Calculated properties

When the TiO2-terminated (001) surface of tetragonal SrTiO3, bare before adsorbing 5.0 HCl per nm² (1.21 nm² slab cell) is calculated with r2SCAN+rVV10 (remark: a rebuilt layer, which a real surface needn't reach), the highest occupied level of the slab's upper half (relative to vacuum) is -7.66 eV and the lowest unoccupied level of the slab's upper half (relative to vacuum) is -5.25 eV.

We ran r2SCAN+rVV10 on an originally bare rutile-type SnO2(110) slab with 7.0 O nm⁻² removed and 2 F added in place of each (1.29 nm² slab cell) (remark: a rebuilt layer, which a real surface needn't reach; sensitive to the slab's thickness) and found that its highest occupied level of the slab's upper half (relative to vacuum) is -10.06 eV and its lowest unoccupied level of the slab's upper half (relative to vacuum) is -7.65 eV.

We ran HSE06//r2SCAN+rVV10 on anatase TiO2(001) with 10.9 HBr per nm² adsorbed on the clean surface (1.28 nm² slab cell) (remark: a lower structure may exist; a rebuilt layer, which a real surface needn't reach; the starting surface has a lower form) and found that its highest occupied level of the slab's upper half (relative to vacuum) is -7.48 eV and its lowest unoccupied level of the slab's upper half (relative to vacuum) is -4.97 eV.

We ran r2SCAN+rVV10 on GaN(0001) with a mixed termination of 75% Ga–NH2 and 25% Ga–NH3, after Br replaces 8.6 × 10¹⁴ NH2 per cm² (1.05 nm² slab cell) (remark: a rebuilt layer, which a real surface needn't reach; the polar slab has an unscreened field) and found that its highest occupied level of the slab's upper half (relative to vacuum) is -6.78 eV and its lowest unoccupied level of the slab's upper half (relative to vacuum) is -4.43 eV.

We ran r2SCAN+rVV10 on Ge(100)-(2×1), with one Cl on each dimer atom, after replacing 4.7 Cl per nm² by F (1.28 nm² cell) (remark: this method missed its lab check on level shifts) and found that its highest occupied level of the slab's upper half (relative to vacuum) is -6.95 eV and its lowest unoccupied level of the slab's upper half (relative to vacuum) is -5.62 eV.

When initially bare 4H-SiC(11-20) slab + 1.9 F nm⁻² (1.07 nm² slab cell) is calculated with r2SCAN+rVV10 (remark: this method missed its lab check on level shifts), the highest occupied level of the slab's upper half (relative to vacuum) is -5.94 eV and the lowest unoccupied level of the slab's upper half (relative to vacuum) is -5.15 eV.

When β-Si3N4(10-10) with 4.5 NH2 and 4.5 NH per nm², after replacing 0.8 NH2 per nm² by F (1.32 nm² cell) is calculated with HSE06//r2SCAN+rVV10, the highest occupied level of the slab's upper half (relative to vacuum) is -5.64 eV and the lowest unoccupied level of the slab's upper half (relative to vacuum) is -0.77 eV.